Computed values

According to r²SCAN+rVV10, a free-standing (001) film of 6 cation layers cut from θ (C2/m) Al2O3 (indexed on a 11.8 × 2.9 × 5.6 Å cell, at +2% biaxial strain, bare) (remark: not checked against measurements) has an in-plane stress σ along the 2.96 Å cell vector (bulk reference at the same strain, + tensile, − compressive) of 10.10 GPa, a yy component of the bulk stress tensor at equal strain (x along the 2.96 Å cell vector, z along the film normal, positive for tension) of 6.97 GPa, an absolute off-diagonal in-plane stress σ_xy of the equally strained bulk crystal (x ∥ 2.96 Å lattice vector) of 0.00 GPa, a surface stress f_xx (x along the 2.96 Å cell edge, tensile > 0) of -11.63 N/m, a surface stress component perpendicular to the 2.96 Å axis (positive in tension) of 0.77 N/m and a magnitude of the surface shear stress along the 2.96 Å cell edge of 0.01 N/m.